At the optB88-vdW level, Cl at the I position in rhombohedral LaFBrI (R3m, rhombohedral) (substituted fraction x = 1/7) (remark: doubtful: it includes the strain energy of another functional's geometry) shows a substitutional energy of -0.7 eV.

At the HSE06 level, Ag at the Au position in cubic LaYAuZn (F$\bar{4}$3m, cubic) (substituted fraction x = 1/8) shows a substitutional energy of 1.0 eV.

According to LDA, Ge at the Ga position (site 3 of 4) in orthorhombic Ga$_{2}$AsSb (Pmn2$_{1}$, orthorhombic) (substituted fraction x = 1/16) (remark: doubtful: it includes the strain energy of another functional's geometry) has a substitutional energy of 1.1 eV.

According to BEEF-vdW, Ta substituting for Ti in TiNi4Cu3 (Fmmm) (1 in 4) (remark: doubtful: it includes the strain energy of another functional's geometry) has a substitutional energy of 0.5 eV.

According to PBEsol, Sn at the Nb position in cubic lithium orthoniobate (I$\bar{4}$3m, cubic) (substituted fraction x = 1/4) has a substitutional energy of 6.6 eV.

According to PBEsol, Bi substituting for Mo in gamma-MoC (P-6m2) (1 in 18) has a substitutional energy of 7.4 eV.

At the PBEsol level, Sb at the S position (next to 4 Cd) in tetragonal Cd$_{3}$HgS$_{4}$ (P$\bar{4}$m2, tetragonal) (substituted fraction x = 1/16) shows a substitutional energy of 2.5 eV.

At the r2SCAN level, S at the As position (site 1 of 4) in monoclinic Ga$_{2}$AlBAs$_{4}$ (Cm, monoclinic) (substituted fraction x = 1/36) (remark: doubtful) shows a substitutional energy of 0.0 eV.

According to mBEEF, W at the Zr position in hexagonal HfZrN$_{2}$ (P$\bar{6}$m2, hexagonal) (substituted fraction x = 1/9) (remark: doubtful: it includes the strain energy of another functional's geometry) has a substitutional energy of 3.8 eV.

According to PET-MAD-S 1.6 (machine-learned potential), Zn substituting for Ag in Mo7Ag (C2/m) (1 in 4) has a substitutional energy of -1.6 eV.

At the MACE-MPA-0 (machine-learned potential) level, Hf substituting for Cu in CuBC4N4 (P-43m) (1 in 4) shows a substitutional energy of -3.3 eV.

At the r2SCAN level, V substituting for Ta in beta-Li3TaO4 (C2/c) (1 in 4) shows a substitutional energy of 2.0 eV.

At the r2SCAN level, Au at the Mg position in tetragonal CsRbMg$_{2}$Bi$_{2}$ (P4mm, tetragonal) (substituted fraction x = 1/8) shows a substitutional energy of 1.4 eV.

At the HSE06 level, As at the Te position (4-fold site) in triclinic scandium(III) telluride (P$\bar{1}$, triclinic) (substituted fraction x = 1/18) shows a substitutional energy of 1.5 eV.

At the MACE-MPA-0 (machine-learned potential) level, C at the N position (next to 2 Hf, 2 Ti and 2 Zr) in orthorhombic HfZr$_{2}$TiN$_{2}$ (Amm2, orthorhombic) (substituted fraction x = 1/8) shows a substitutional energy of 1.8 eV.

At the rVV10 level, Sb at the S position (site 1 of 4) in triclinic SnMoS$_{2}$Se$_{2}$ (P1, triclinic) (substituted fraction x = 1/12) shows a substitutional energy of 0.1 eV.

According to MS-PBEl, Bi at the Ge position in cubic La$_{4}$Ge$_{3}$ (I$\bar{4}$3d, cubic) (substituted fraction x = 1/12) (remark: doubtful: it includes the strain energy of another functional's geometry) has a substitutional energy of -0.2 eV.

According to r2SCAN+rVV10, Pt at the Ta position in 1T-tantalum disulfide (substituted fraction x = 1/9) has a substitutional energy of 3.0 eV.

According to r2SCAN, Re at the Ta position in tetragonal Ta$_{2}$VO$_{6}$ (P4$_{2}$/mnm, tetragonal) (substituted fraction x = 1/8) (remark: not the ground state; doubtful: the run may have ended in a false, metastable or unconverged electronic or spin state) has a substitutional energy of 5.1 eV.

At the optB88-vdW level, Nb at the Zr position in tetragonal Hf$_{3}$ZrRh$_{2}$ (P4mm, tetragonal) (substituted fraction x = 1/4) (remark: doubtful: it includes the strain energy of another functional's geometry) shows a substitutional energy of 0.4 eV.

According to r2SCAN, Mg substituting for V in NbVO5 (Pnma) (1 in 4) (remark: doubtful) has a substitutional energy of 7.5 eV.

At the r2SCAN level, Hf at the Mo position in tetragonal Nb$_{2}$TiMoC$_{4}$ (I$\bar{4}$m2, tetragonal) (substituted fraction x = 1/4) shows a substitutional energy of -2.5 eV.

At the HSE06+D3(BJ) level, Sb at the Te position in monoclinic Hf$_{4}$S$_{7}$Te (Pm, monoclinic) (substituted fraction x = 1/4) shows a substitutional energy of 1.8 eV.

At the r2SCAN+D3(BJ) level, I substituting for S (next to 3 Bi) in Bi3SbS3Te3 (Cm) (1 in 9) shows a substitutional energy of 0.1 eV.